{"formula": "clean AlN(000-1)-(2×2) with Al adatoms", "case": "reaction GaCl3(g) → GaCl2* + Cl* (dissociative adsorption; GaCl2 goes to the N rest atom and Cl to the Al adatom) at an adatom and the nearest rest atom (bare Al and bare N), periodic surface cell, 1.00 nm²", "xc": "r2SCAN+rVV10", "Bader partial charge of the reacting nitrogen atom at the transition state [e]": -2.16, "Bader partial charge of the reacting aluminum atom at the transition state [e]": 2.46, "Bader partial charge of the reacting gallium atom at the transition state [e]": 1.28, "Bader partial charge of the reacting chlorine atom at the transition state [e]": -0.76}
{"formula": "H-covered InN(000-1)", "case": "reaction H(g) + H* → H2(g) (abstraction by a radical) at a surface N atom, H on three top atoms in four, 1.30 nm² cell", "xc": "r2SCAN+rVV10", "Bader partial charge of the reacting nitrogen atom at the transition state [e]": -1.23}